According to DFT-r2SCAN, Y2AgZn3 (Fmmm) has an electrons per atom (filled shells, Y 4d) of 2.5, a band centre from the Fermi level (filled shells, Y 4d) of -1.91 eV, an electrons per atom (filled shells, Ag 4d) of 9.7, a band centre from the Fermi level (filled shells, Ag 4d) of -5.20 eV, an electrons per atom (filled shells, Zn 3d) of 9.9 and a band centre from the Fermi level (filled shells, Zn 3d) of -7.25 eV.